B on Si's site next to C on Si's site in β-Si3N4 (P63/m) (charge +1, spin 1, about Cs symmetry, nucleus: Si with 4 N at 1.73 to 1.75 Å, 3.15 Å from the atom with the most spin, mean of 2 alike) was studied in HSE (remark: the isotropic part lacks core polarization), where its ²⁹Si principal hyperfine coupling constant (smallest in magnitude) equals 2.15 MHz, its intermediate-magnitude principal value of the ²⁹Si hyperfine tensor equals 3.62 MHz and its ²⁹Si HF tensor principal value A_ii (largest in magnitude) equals 3.69 MHz.
Within GGA-PBEsol, an interstitial copper atom (Cuᵢ) in cassiterite (SnO₂) (lowest-energy structure on the migration pathway) (remark: not checked against measurements) is found to have a lowest diagonal component of the elastic dipole tensor in its principal axes, for charge state +1 and a Fermi level at the valence band edge (positive if it swells the crystal) of 9.8 eV, a middle eigenvalue of the elastic dipole tensor, charge state +1, E_F at the valence band maximum (positive for lattice expansion) of 11.1 eV and a largest eigenvalue of the defect force-dipole tensor at charge +1, with the Fermi level at the valence band edge (positive when the defect expands the lattice) of 15.7 eV.
Within r²SCAN, a Zn atom (bonded to 4 O; 3.58 Å from the defect) at interstitial H (charge -1; as a hydroxyl; nearest metals Zn at 2.5 Å, Zn at 2.5 Å, Zn at 2.6 Å, Zn at 2.6 Å and In at 2.7 Å) in In-Zn-O in the amorphous phase (In:Zn at. ratio 1:2) (remark: not checked against measurements; a learned potential made the glass; it may ionize in a larger cell; metals trap two of the electrons, and in HSE06 such forms are almost never as stable as charge +1; without the cell's charged background, about 0.2 eV higher per unit of positive charge; with the core hole its sign may differ) is found to have a ΔE_B(Zn 1s, initial state) with respect to the pristine-film Zn average of 0.06 eV and an initial-state Zn 1s core-level binding energy shift relative to the same atom in the defect-free structure of -0.14 eV.
Within GGA-PBEsol, Ga- and Nb-codoped o-ZrO₂ (Pca2₁), Ga at 6.25% and Nb at 6.25% of the cation sublattice (σ = 0, Zr₂₈Ga₂Nb₂O₆₄ SQS (one configuration), monodomain, direction 1 = longest axis, direction 3 = +P defined from the fluorite structure) (remark: not checked against measurements) is found to have a C11 of 317 GPa, a C22 of 358 GPa, a C33 of 363 GPa, a C23 of 122 GPa, a C13 of 96 GPa and a C12 of 121 GPa.
Within r²SCAN, an O atom (neighbours Ga at 1.87 Å (which has 3 O), Ga at 1.87 Å (4 O), Ga at 1.96 Å (4 O); 3.08 Å from the defect) at an O vacancy (charge +1; the missing O was bonded to 2 In and 2 Ga; nearest metals Ga at 1.8 Å, Ga at 2.1 Å, In at 2.2 Å, In at 2.5 Å and Zn at 3.3 Å) in amorphous oxide with a metal composition of In:Ga:Zn = 2:3:1 (remark: a learned potential made the glass; this form is never the stable one in HSE06) is found to have a s-orbital spin population in the atom's PAW sphere of 0.006 electrons and a p component of the local spin magnetization in the PAW sphere of 0.034 electrons.
Within r²SCAN, polar orthorhombic (Pca21) Hf0.5Zr0.5O2 with La on 6.25% of the cation sites and compensating vacancies on 1.56% of the O sites ((001) film at -3% biaxial strain, one quasi-random Hf15Zr15La2O63 cell, single domain, axis 1 the long one and 3 along the polarization as counted from fluorite) (remark: not checked against measurements) is found to have a piezoelectric coefficient e31 of -0.63 C m⁻², a piezoelectric coefficient e32 of -1.61 C m⁻², a piezoelectric coefficient e15 of -0.01 C m⁻² and a piezoelectric coefficient e24 of 0.77 C m⁻².
Within rev-vdW-DF2//r2SCAN+rVV10, the reaction [C6H6N]* + Ru(tmm)(CO)3 → [C6H6N]Ru(tmm)(CO)2* + CO (Ru(tmm)(CO)3 = tricarbonyl(trimethylenemethane)ruthenium) at a full inhibitor layer of aniline (bound by aniline + OH* → C6H6N* + H2O; 2.3 per nm²), less one molecule per cell, on hydroxylated (-111) surface of monoclinic ZrO₂, with 4.5 bridging OH groups per nm² (supercell area of 1.33 nm²) (remark: not checked against measurements; an unconfirmed saddle) is found to have a transition-state energy relative to the separated reactants of 1.20 eV and an activation barrier from the adsorbed state of 2.00 eV.
The reaction [C5H7O2]* + AlMe2(OiPr) → Me* + [C5H7O2]AlMe(OiPr)* (AlMe2(OiPr) = isopropoxodimethylaluminium) at a full inhibitor layer of acetylacetone (enol) (bound by Hacac → C5H7O2* + ½ H2; 2.7 per nm²) on clean W(110) (supercell area of 1.48 nm²) was studied in optB88-vdW//r2SCAN+rVV10 (remark: not checked against measurements; from a constrained structure, not a true saddle), where its transition-state energy relative to the separated reactants equals 0.34 eV and its activation barrier from the adsorbed state equals 1.05 eV.
Within ωB97M-V//ωB97X-D3(BJ), gaseous MnBr(CO)2 (name: bromodicarbonylmanganese) (remark: a ground state's spin is unsure; spin-contaminated) is found to have a C 2p character of the excess-electron orbital in the relaxed anion of 41 %, a Mn 3d character of the excess-electron orbital in the relaxed anion of 29 %, an O 2p character of the excess-electron orbital in the relaxed anion of 24 %, a fraction of the relaxed anion's excess-electron orbital outside the occupied free-atom shells of 6 % and an RMS orbital radius of the additional electron in the relaxed negative ion of 1.8 Å.
Within RPBE//rev-vdW-DF2, the reaction SiHBr2* → SiHBr* + Br* on Si-terminated ZrSi2(021) (axes c < a < b) (remark: not checked against measurements) is found to have a Δ_rE for separately adsorbed species of -0.67 eV.
IrO₂ on Ir(211) was studied in rev-vdW-DF2 (remark: this method missed its lab check), where its surface binding energy of the adsorbate, E_b (negative if bound) equals -5.39 eV and its formation energy w.r.t. Ir(s) + H₂O(g) + H₂(g) equals 0.90 eV.
Within ωB97M-V//ωB97X-D3(BJ), the gas-phase dissociation ScCp⁻ → Sc + Cp⁻ (remark: not checked against measurements) is found to have a ΔE_diss(0 K) of 2.30 eV.
Within PBE0-D3(BJ)/SMD//B3LYP-D4 with 12 explicit outer waters, the aqueous equilibrium [Al(OH)(H2O)5]²⁺ ⇌ [Al(OH)2(H2O)3]⁺ + H2O + H⁺ (remark: the same calculation in ωB97M-V/SMD missed its lab check; the method's mean absolute error on like measurements is 2.2 log units) is found to have a −log K_a at 25 °C of 4.6.
the reaction Co(EtCp)2* → Co(EtCp)* + (EtCp)* on Al/Co-terminated CoAl(110) was studied in rev-vdW-DF2 (remark: DFT didn't follow the whole path), where its breaking Co-C bond distance at the TS equals 2.04 Å, its imaginary frequency of the transition state (magnitude, rigid slab) equals 30 cm-1, its q_Bader(ads) at the TS equals -0.44 e and its zero-point energy correction to the forward activation energy equals -0.09 eV.
a substitutional carbon defect (C_Si) near the SiO₂-on-SiC interface (4H polytype, (1-100) plane) (1.1 Å into the 4H-SiC from interface 1, at a site bonded to 3 C + 1 O) was studied in HSE (remark: one site in one model; one charge is only metastable; this method missed its lab check; includes rebonding), where its ε_vert(-1 → 0) − E_VBM of 4H-SiC equals 1.90 eV, its reorganization energy in the final charge state, q = -1 → 0 equals 1.77 eV and its ΔQ (0/-1) equals 6.0 amu^½ Å.
Within LAK on r2SCAN geometries, an H atom (neighbours Ga at 1.59 Å (which has 3 O), In at 1.97 Å (5 O); nearest O at 2.64 and 2.69 Å) at an O vacancy holding one H (charge 0; as H on metal; the missing O was bonded to 1 In and 2 Ga; nearest metals Ga at 1.9 Å, In at 2.1 Å, Ga at 2.6 Å, Zn at 2.7 Å and In at 3.3 Å) in amorphous oxide with a metal composition of In:Ga:Zn = 1:2:1 (remark: not checked against measurements; a learned potential made the glass; this form is never the stable one in HSE06) is found to have a ¹H isotropic hyperfine coupling constant of 9.9 MHz, a principal hyperfine parameter A_ii of ¹H (smallest in magnitude) of 7.2 MHz, a ¹H A-tensor principal value (middle by absolute value) of 8.3 MHz and a ¹H hyperfine interaction along the principal axis of strongest coupling of 14.0 MHz.
Within HSE, a zinc antisite on the indium site (ZnIn) in InGaZnO₄ (P2/m) (Ga and Zn ordered in rows, charge +1, spin 1, on the In site with 6 O at a mean 2.19 Å, about Cs symmetry, nucleus: Ga with 5 O at 1.87 to 2.16 Å, 3.92 Å from the atom with the most spin) (remark: the isotropic part lacks core polarization) is found to have a principal value of A(⁶⁹Ga) closest to zero of -10.5 MHz, an intermediate-magnitude principal value of the ⁶⁹Ga hyperfine tensor of -10.7 MHz and a largest-magnitude principal value of the ⁶⁹Ga hyperfine tensor of -11.2 MHz.
An O vacancy holding two H (charge +1; as two H on metals; the missing O was bonded to 1 In and 3 Zn; nearest metals Zn at 1.8 Å, Zn at 2.1 Å, In at 2.1 Å, Zn at 2.6 Å and Zn at 3.5 Å) in amorphous oxide with a metal composition of In:Ga:Zn = 1:1:2 was studied in HSE (remark: not checked against measurements; a learned potential made the glass), where its E_q − ½(E_(q−1) + E_(q+1)) (> 0: charge state q never stable) equals 2.30 eV.
Within RPBE//r2SCAN+rVV10, the reaction O-SiH3* + N2O → O-SiH2(OH)* + N2 (oxidant's insertion; following O-H* + SiH3(NiPr2) → O-SiH3* + HNiPr2; the grafted Si is bonded to one O of the surface) on OH-terminated α-cristobalite SiO₂(101), 4.9 single SiOH/nm² (surface supercell of 1.63 nm²) (remark: not checked against measurements) is found to have an activation energy from the adsorbed state of 1.97 eV, a transition-state energy relative to the separated reactants of 2.03 eV, a reverse barrier from the adsorbed products of 5.57 eV and an energetic span δE, max(E_j − E_i) with state j after state i, desorption included of 2.03 eV.
Within LAK on r2SCAN geometries, Mg-doped GaN (P63mc, 2.08% of Ga sites substituted, 9.2×10²⁰ cm⁻³) (non-SOC calculation, ordered array of neutral impurities, host at its undoped r2SCAN lattice constants) (remark: not checked against measurements) is found to have an energy shift of the top of the valence band on doping, with the cores of the host atoms lined up of 0.047 eV, a Bloch character retained by the valence band edge of 96 %, a percentage contribution of magnesium to the valence band maximum (VBM) of 0.3 %, a ΔE_CBM (doped minus undoped, host cores aligned) of 0.076 eV, a retained spectral weight at the conduction band minimum (CBM) of 99 % and a Mg character at the bottom of the conduction band of 0.2 %.
Within r²SCAN, an O atom (bonded to 2 In, 1 Ga and 1 Zn; 3.66 Å from the defect) at an O vacancy holding two H (charge +2; as one H on metal and a hydroxyl; the missing O was bonded to 3 In and 1 Zn; nearest metals Zn at 1.8 Å, In at 2.1 Å, In at 2.4 Å, In at 2.4 Å and Ga at 3.8 Å) in amorphous In-Ga-Zn oxide (In:Ga:Zn = 2:1:1) (remark: such values missed their lab check; a learned potential made the glass) is found to have a ¹⁷O C_Q of 1.03 MHz and a η_Q of 0.89.
Within rev-vdW-DF2, an ordered monolayer of the alcohol C8H18O (R-OH → RO* + ½ H2, R = octyl) on clean Cu(111) (3.64 molecules per square nanometre, with 1 in the computational cell) (remark: this kind of calculation missed its lab check; such tilts were far too large) is found to have a tilt angle of the tails relative to the surface normal of 48 °.
wurtzite-structure Al₀.₆₇Sc₀.₃₃N containing 8.33 at.% magnesium and 8.33 at.% silicon relative to total cations (zero stress, one Al₂₄Sc₁₆Si₄Mg₄N₄₈ special quasirandom structure (SQS)) was studied in LDA (remark: not checked against measurements), where its lattice constant a equals 3.254 Å and its c equals 4.915 Å.
Within r2SCAN+rVV10, tetragonal (P42/nmc) ZrO2 with Al on 6.25% of the cation sites, Gd on 6.25% of the cation sites and compensating vacancies on 3.12% of the O sites (stress-free, one quasi-random Zr28Al2Gd2O62 cell) is found to have an effective coordination number of Al of 4.0, an average first-shell bond length of Al of 1.836 Å, an effective coordination number of Zr of 6.7, an average first-shell bond length of Zr of 2.150 Å, an effective coordination number of Gd of 7.8 and an average first-shell bond length of Gd of 2.363 Å.